First-principles data

Within r2SCAN meta-GGA, the Cu–Ga complex (Cu_{i}–Ga_{Si}) in quartz (SiO2) [P3_221, trigonal] (most favourable atomic arrangement for each defect charge) (remark: not checked against measurements) is found to have a lowest principal value of the force dipole tensor at defect charge q = 0 (positive when it dilates the crystal) of 2.7 eV, a second-largest principal component of the elastic dipole tensor for charge state 0 (positive if the defect expands the lattice) of 3.7 eV and a highest principal component of the elastic dipole tensor, P_max (charge state 0, positive for expansion of the host) of 7.4 eV.